First-principles data

interstitial oxygen in amorphous indium gallium zinc oxide (In:Ga:Zn = 2:1:1), averaged across sites; HISS + transition-state theory with r2SCAN prefactors (remark: a learned potential made the glass; not checked against measurements; it may sooner change its charge at most sites; a lower hop is often missed); lg of the lowest-barrier migration-hop rate of the surplus oxide ion in s⁻¹, charge -2, at 100 °C: 0.1; lg of the lowest-barrier migration-hop rate of the surplus oxide ion in s⁻¹, charge -2, at 250 °C: 3.9
interstitial N2 in amorphous In-Ga-O (In:Ga = 2:1), sites beside voids, averaged; HISS + transition-state theory with r2SCAN prefactors (remark: a learned potential made the glass; not checked against measurements; a lower hop is often missed; one hop doesn't show how mobile it is); common logarithm of the N2 jump rate over the lowest barrier, per second, 100 °C, charge state 0: -18.2; common logarithm of the N2 jump rate over the lowest barrier, per second, 250 °C, charge state 0: -9.4; common logarithm of the N2 jump rate over the lowest barrier, per second, 400 °C, charge state 0: -4.6